First-principles data

PBEsol gives a single Mo adatom on the Cu(111) surface whose outermost layer is one-quarter Cr (remark: functionals disagree on its spin; the added element's arrangement is assumed) a distance to the nearest Cr atom (at its lowest site) of 1.87 Å, a height above the clean surface's outermost atom (at its lowest site) of 1.47 Å, a Bader charge (at its lowest site) of 0.28 e and a magnitude of its Hirshfeld spin moment (at its lowest site) of 0.48 μB.